DFT results

A Ga_Si-Liᵢ pair in alpha-quartz SiO₂ (charge +1, spin 1/2, about C1 symmetry, nucleus: O with 2 Si at 1.59 to 1.64 Å, 2.54 Å from the atom with the most spin) was studied in r2SCAN on HSE06 geometries (remark: HSE06, which gave the structure, may spread the hole too far; in a test radical the isotropic part was over 25% off the all-electron value), where its Fermi contact hyperfine coupling a_iso of ¹⁷O equals -6.71 MHz and its uniaxial hyperfine constant b of the oxygen-17 nucleus (A∥ = a + 2b) equals -13.6 MHz. Within PBEsol on HSE06 geometries, P incorporated on the Si sublattice neighboring vanadium incorporated on the Si sublattice in 4H-SiC (4H polytype, charge +1, spin 1/2, on the quasi-cubic site of Si and the quasi-cubic site of Si, about C1 symmetry, nucleus: V with 4 C at 1.95 to 2.00 Å, part of the defect and with the most spin) (remark: not checked against measurements) is found to have an eQV_zz/h (⁵¹V) of -5.11 MHz. Within HSE06 hybrid DFT, interstitial Sn (Snᵢ) diffusion in hexagonal GeO₂ (path: the lowest for long-range travel along one line, charge +4) (remark: depends on the cell's size; a rival form or path lies close; not checked against measurements) is found to have an activation volume for migration (positive when the barrier increases with pressure) of 12.4 Å3, a rate of change of the diffusion barrier with equibiaxial tensile strain in the (001) plane of -41 meV/%, a lower limit over orientations of the slope of hopping barrier versus tensile strain, uniaxial loading along [100] of -37 meV/% and a max. dE_m/dε over orientations (uniaxial stress ∥ [100], tensile ε > 0) of 14 meV/%. The ligand transfer F* + MoO2Cl2 → Cl* + MoO2FCl, which hands Cl to a top Zn atom (originally bonded to 4 F and 1 O) on fluorinated wurtzite ZnO (101̄0) surface with an F coverage of 11.9 nm⁻² (1.34 nm² cell) was studied in rev-vdW-DF2//r2SCAN+rVV10 (remark: r2SCAN+rVV10 missed its lab check on barriers; a lower path may exist; a more strongly bound state lies off this path; includes a rearrangement after desorption; other bonds change too; the surface is metastable, as it has a lower form), where its overall activation energy with desorption included, taken as the largest climb from any state to a later one equals 0.42 eV. Within RPBE on rescaled r2SCAN geometries, an additional Ar atom in a-WSi₂ (mean over cells, without zero-point energy) (remark: not checked against measurements; a site's energy may be too low, if the glass itself settled; a cell of the glass isn't fully settled; the settled glass's own saddles weren't calculated, which makes the barrier unsure; a most stable site has a host atom moved to another place, and a lower one may have been missed; the chain of hops may not join up in DFT; for H in metallic glasses such barriers are mostly above the measured ones; a learned potential made the glass) is found to have an E_a for diffusion of 4.38 eV. amorphous Mo₃₆Si₅₄N₁₀ (a-Mo₃₆Si₅₄N₁₀) (melt-quenched) was studied in r2SCAN on PBEsol geometries (remark: a learned potential made the glass), where its approximate Mo contribution to the projected density of states at the Fermi level equals 87 %, its approximate Si contribution to the projected density of states at the Fermi level equals 10 % and its approximate N contribution to the projected density of states at the Fermi level equals 2 %. interstitial B at the Σ9 (221)[1-10] symmetric tilt grain boundary in CsCl-type NiAl (one B atom per 0.25 nm² of boundary, pulled along its normal at 0 K with the lateral lattice held, 56-site bicrystal 4.0 Å across at its narrowest with boundaries 14 Å apart) was studied in RPBE (remark: not checked against measurements; a lower structure of the boundary may exist; a rearranged structure's, as it gave way in part first, so it may depend much on the loading steps; usually a few % past an instability), where its theoretical strength σ_th (maximum normal stress in tension) equals 16.2 GPa. A Cl atom (in Cl2HHfO; bonded to Hf; accepting an H bond from O; one of 2 alike) of the adsorbed product of the step O-HfCl3* + H2O → O-HfCl2(OH)* + HCl (earlier: HfCl4 binds at O-H and loses Cl as HCl) on hydroxylated monoclinic ZrO2(001), with 7.5 bridging OH per nm² (coverage 0.93 per nm²) was studied in r2SCAN+rVV10 (remark: the product may have lower forms), where its bond length d(Cl-Hf) equals 2.45 angstrom, its H···acceptor distance of the hydrogen bond accepted from O equals 2.59 angstrom and its height along the surface normal, measured from the adsorbate-free slab's topmost heavy atom equals 2.0 angstrom. Sb on Zn's site in zinc-blende ZnS [F-43m] was studied in HSE06 hybrid DFT, where its zero-phonon line energy E_ZPL for capture of a hole by the defect with charge 0 equals 2.24 eV, its lattice relaxation energy for hole capture by the 0 charge state equals 0.65 eV, its average phonon energy ⟨ħω⟩ for hole trapping at a defect of charge 0 equals 24 meV, its lower limit of the Huang-Rhys parameter for hole capture at q = 0 equals 26.8, its classical energy barrier for hole capture by multiphonon emission at charge 0 equals 0.98 eV and its luminescence peak if a centre of charge 0 captures a hole radiatively equals 1.59 eV. Within r2SCAN ΔSCF, a Ga atom (neighbours O at 1.83, 1.85 and 1.88 Å; H at 1.63 Å; nearest metal Zn at 2.96 Å; 1.63 Å from the defect) at an O vacancy holding two H (charge +2; as one H on metal and a hydroxyl; the missing O was bonded to 1 In, 1 Ga and 2 Zn; nearest metals Ga at 1.9 Å, Zn at 2.0 Å, In at 2.6 Å, Ga at 3.3 Å and Zn at 3.5 Å) in amorphous In-Ga-Zn oxide (In:Ga:Zn = 1:1:4) (remark: not checked against measurements; a learned potential made the glass; the structure isn't a minimum in HSE06; without the cell's charged background, about 0.2 eV higher per unit of positive charge) is found to have a ΔE_B(Ga 2p) with respect to the pristine-film Ga average of 0.42 eV. Within DD-r2SCAN, a Mg_Al-Hᵢ pair in α-Al₂O₃ [R3̄c] (net spin 0 μB at charge 0 and 1 μB at charge -1, in a metastable form at charge 0) (remark: one charge is never the lowest (negative U); one vibration describes it poorly; from an extrapolated curve; such barriers missed their lab check, and real ones can be far lower) is found to have a classical e⁻ capture barrier (CCD curve crossing, q_initial = 0) of 0.36 eV and an E_b (Marcus), electron capture, q = 0 of 0.19 eV. the migration of the cyclic ligand from Ru(cyclo[CH₂CHCHCHCHCH])* onto the Al/Ru-terminated RuAl(110) surface, leaving a bare Ru adatom was studied in optB88-vdW//rev-vdW-DF2 (remark: the same calculation in rev-vdW-DF2 missed its lab check; an adsorbate's ring lies on the surface, and has nearly left its metal; DFT didn't follow the whole path; further bonds break past the saddle), where its intrinsic activation energy of the surface step, from the adsorbed reactant equals 1.30 eV. The point defect Nb_Al in ScAl₇N₈ [Cm] (an ordered alloy, on the 2a site with 4 N neighbours at a mean 1.91 Å) was studied in DD-RSH-CAM (remark: a charge may not be stable), where its lowest value of q among the stable charge states equals -2 e. Within r2SCAN meta-GGA, a regular Si-O bond near the HfO₂/Si(001) interface (0.4 Å into the Si from interface 1, the upper (001) face of Si against HfO2, total charge 0, reaction: among the atoms of Si-O + HF, a step that breaks Si-O, Hf-O, O-Hf, O-H, Hf-F, Hf-O, O-Hf, Hf-O and Hf-F and forms Si-F, O-H, O-Hf, O-Hf, Hf-O, Hf-O and O-Hf) (remark: one path at one site in one model; may include a change elsewhere in the stack; not checked against measurements) is found to have an energy of reaction (final minus initial state) of 2.28 eV. Within r2SCAN on HSE06 geometries, F on O's site next to P on Si's site in ZrSiO4 [I41/amd] (charge -1, spin 1/2, about C1 symmetry, nucleus: Zr with 1 F at 2.10 Å and 7 O at 2.17 to 2.33 Å, 3.47 Å from the atom with the most spin) (remark: hardly checked against measurements for such a metal; this charge is never the stable one; much of the isotropic part may be the PAW potential's error; the isotropic part is numerically unsure by about 3 MHz; the orbital term is left out, and may be large; the isotropic part lacks core polarization; in a test radical the isotropic part was over 25% off the all-electron value) is found to have an isotropic ⁹¹Zr HFCC of 38.6 MHz. Within r2SCAN meta-GGA, an O atom (bonded to 4 Zn; to 5 Zn without the defect; 3.25 Å from the defect) at an O vacancy with one H 2.4 Å away (charge -1; as H on metal; the missing O was bonded to 4 Zn; the metals nearest to the vacant site are Zn at 1.6 Å, Zn at 1.6 Å, Zn at 1.8 Å, Zn at 2.3 Å and Zn at 3.2 Å) in amorphous Ga-Zn-O with Ga:Zn = 1:5 (remark: not checked against measurements; a learned potential made the glass; the structure isn't a minimum in HSE06; it may ionize in a larger cell; metals trap two of the electrons, and in HSE06 such forms are almost never as stable as charge +1; without the cell's charged background, about 0.2 eV higher per unit of positive charge; with the core hole its sign may differ) is found to have an initial-state ΔBE(O 1s) vs. the O mean in the defect-free film of -0.64 eV and an initial-state O 1s core-level shift (CLS) from the same atom's binding energy in the pristine structure of -0.36 eV. The reaction Ga(CH3)3(g) → Ga(CH3)2* + CH3* (dissociative adsorption; Ga(CH3)2 goes to the N atom and CH3 to the Al atom) at two top atoms that face each other across a trough (bare Al and bare N) on clean AlN (101̄0) (1.23 nm² cell) was studied in r2SCAN+rVV10, where its new Ga-N bond length in the product equals 1.96 angstrom and its new C-Al bond length in the product equals 1.98 angstrom. Within r2SCAN+rVV10//rev-vdW-DF2, the reaction Si3H8* → SiH3SiH2* + SiH3* on Si-terminated PtSi(011) (axes b < a < c) precovered with 15.8 Si per nm² (1.58 nm² cell) (remark: not checked against measurements; the surface itself rearranges; the layer rearranges into a lower form than its reference; the search may have missed a lower arrangement of the layer) is found to have a reaction energy at infinite separation of the adsorbed species of -1.43 eV. A neutral S atom on Si's site in Si(001)-(2×1)-H surface with the in-plane lattice strained +3.0% from its unstrained value (2.51 nm² cell) was studied in r2SCAN+rVV10 (remark: the dopant has lost some of that site's bonds), where its mean distance from sulfur in the sixth atomic layer to its bonded host neighbours equals 2.37 angstrom. polar orthorhombic (Pca21) Hf₀.₅Zr₀.₅O₂ with Al on 6.25% of the cation sites and Cl on 3.12% of the anion sites (stress-free, one quasi-random Hf15Zr15Al2O62Cl2 cell, single domain, axis 1 the long one and 3 along the polarization as counted from fluorite) was studied in DFT-LDA (remark: not checked against measurements; uncertain, as one strain is very soft), where its piezoelectric coefficient d33 equals -3.2 pm/V, its piezoelectric coefficient d31 equals -3.9 pm/V, its piezoelectric coefficient d32 equals -2.7 pm/V, its piezoelectric coefficient d15 equals -4.4 pm/V and its piezoelectric coefficient d24 equals 6.9 pm/V. An O atom (bonded to 1 In, 1 Ga and 2 Zn; 3.94 Å from the defect) at interstitial H (charge +1; as a hydroxyl; nearest metals In at 2.4 Å, Zn at 2.4 Å, Zn at 2.5 Å, Zn at 2.6 Å and Zn at 2.7 Å) in a-InGaZnO (In:Ga:Zn = 2:1:3) was studied in LAK on r2SCAN geometries (remark: such values missed their lab check; a learned potential made the glass), where its C_Q (e²qQ/h) of ¹⁷O equals 1.12 MHz. Within r2SCAN with semicore states, an O atom (bonded to 4 Ga at 1.85 to 2.13 Å) (the lower in coupling of 2 such) in amorphous Ga-Zn oxide (Ga:Zn = 5:1) (defect-free, quenched sample 8) (remark: such values missed their lab check; a learned potential made the glass) is found to have a C_Q (e²qQ/h) of ¹⁷O of -2.97 MHz. The band of the Ge-O stretch of OH bonded to Ge (4 modes per cell) at the reacting site before the step O-H* + HfCl4 → O-HfCl3* + HCl on (2×1)-reconstructed Ge(100) surface with each dimer capped by one OH and one H and all OH on the same side of the row (1.3 nm² cell) was studied in r2SCAN+rVV10, where its ν̃_harm of the band's lowest-wavenumber component equals 641 cm⁻¹ and its max. harmonic freq. in the band equals 660 cm⁻¹. the gas-phase reaction between SiH(CH₃)₃ and GeH₂ yielding the insertion product CH₃Si(CH₃)₂GeH₃ was studied in ωB97X-D3(BJ), where its Si···H separation in the product after cleavage of this bond equals 3.27 angstrom, its Mayer's bond order for the ruptured silicon-hydrogen bond in the reaction product equals 0.00, its new Si–Ge bond length in the product equals 2.37 angstrom, its Si–Ge Mayer bond order in the product (new bond) equals 0.96, its new Ge–H bond length in the product equals 1.54 angstrom and its Ge–H Mayer bond order in the product (new bond) equals 0.96. An ordered monolayer of the sulfonic acid C8H18O3S (R-SO3H → RSO3* + ½ H2, R = octyl) on bare Rh(111) (3.22 molecules per nm², 1 per cell) was studied in rev-vdW-DF2 (remark: this kind of calculation missed its lab check; such changes were mostly too negative), where its work function shift relative to the uncoated surface equals -2.25 eV. Within LAK on r2SCAN geometries, an O atom (bonded to 2 Ga and 1 Zn; 3.97 Å from the defect) at an O vacancy with one H 2.5 Å away (charge -1; as H on metal; the missing O was bonded to 2 Ga and 2 Zn; the metals nearest to the vacant site are Zn at 1.6 Å, Ga at 2.1 Å, Ga at 2.2 Å, Zn at 2.4 Å and Ga at 3.6 Å) in amorphous Ga-Zn-O with Ga:Zn = 2:1 (remark: such values missed their lab check; a learned potential made the glass; metals trap two of the electrons) is found to have a C_Q (e²qQ/h) of ¹⁷O of -4.24 MHz. A Zr_Hf-Va_O pair in ferroelectric orthorhombic HfO₂ (charge +1, spin 1/2, on the O site with 3 Hf at a mean 2.10 Å, about C1 symmetry, nucleus: Hf with 7 O at 2.04 to 2.26 Å, 6.43 Å from the atom with the most spin) was studied in HSE06 hybrid DFT (remark: the electron may be partly the host's own; the isotropic part lacks core polarization), where its isotropic component of the ¹⁷⁷Hf hyperfine tensor equals 15.2 MHz and its dipolar ¹⁷⁷Hf hyperfine coupling constant T (A∥ = a_iso + 2T) equals 0.55 MHz. Within r2SCAN meta-GGA, heavily Pb-doped Si₃Ge (P-4m2) with 2.08% substitution on the Si sublattice (7.5×10²⁰ cm⁻³) (ordered alloy, periodic array of neutral dopants, site beside 2 Si and 2 Ge, at the undoped r2SCAN lattice, site symmetry mm2) (remark: not checked against measurements; another form is close in energy, and other methods may prefer it) is found to have a mean Pb nearest-neighbour bond length of 2.598 angstrom, a shortest distance from Pb to an atom in its first coordination shell of 2.581 angstrom, a longest Pb nearest-neighbor bond length of 2.615 angstrom, a distance of Pb from the ideal lattice position of 0.00 angstrom, a mean undoped-host bond length at the substitution site of 2.379 angstrom and an average relative change in lattice parameter for an unconstrained cell of 0.378 %. Within r2SCAN meta-GGA, interstitial O in HfZrO4 [Pc] (net spin 0 μB at charge +2 and 1 μB at charge +1, in a metastable form at charge +2) (remark: one charge is never the lowest (negative U); one vibration describes it poorly; one charge would lose its carrier to a band; such values missed their lab check) is found to have a 1D effective phonon energy ħΩ, charge +2, +2/+1 CCD of 45 meV, a mean number of phonons emitted (Huang–Rhys factor) on relaxing in charge state +1 from the charge +2 geometry of 140, a 1D effective phonon energy ħΩ, charge +1, +2/+1 CCD of 24 meV and a spectral width of the emission at T = 0 K (e⁻ capture, initial q = +2) of 1.01 eV. a slab model of the monoclinic ZrO₂ (1̄11) surface (P21/c, free-standing, 6 cation layers) (bare, doped with 2 Sm for Zr and 1 O vacancy per 44 Å² cell, dopants in the outermost cation layer) was studied in r2SCAN+rVV10 (remark: not checked against measurements; the k-mesh can miss a band edge; 4f levels left out), where its ionisation potential of the dopant-side surface equals 5.68 eV, its ionization energy I of the face farther from the dopants equals 6.85 eV, its electron affinity χ on the dopant side equals 1.79 eV, its electron affinity (E_vac − E_C), far face equals 2.96 eV and its calculated band gap (counting any surface states) equals 3.89 eV. Within r2SCAN meta-GGA, a Zn atom (bonded to 4 O; 3.09 Å from the defect) at an O vacancy (charge +2; the missing O was bonded to 1 In, 1 Ga and 2 Zn; nearest metals Ga at 2.3 Å, Zn at 2.3 Å, Zn at 2.5 Å, In at 2.6 Å and Zn at 3.1 Å) in a-InGaZnO (In:Ga:Zn = 3:2:1) (remark: not checked against measurements; a learned potential made the glass; without the cell's charged background, about 0.2 eV higher per unit of positive charge; with the core hole its sign may differ) is found to have an initial-state ΔBE(Zn 1s) vs. the Zn mean in the defect-free film of 0.34 eV and an initial-state Zn 1s core-level shift (CLS) from the same atom's binding energy in the pristine structure of -0.03 eV. Within r2SCAN-D4//ωB97X-D3(BJ), the gas-phase dissociative electron attachment e⁻ + SbMe2(tBu) → SbMe2 + tBu⁻ (remark: not checked against measurements) is found to have a thermodynamic energy threshold E_thr at 0 K of 2.09 eV.